First-principles data

Formula  Space group  Case  Functional  Remark  DFT-RPBE energy of side-by-side NH3 dissociation products [eV]
Hf5TiC6  C2/m  (131) surface  RPBE  on (131), N next to Hf, H to C  -0.14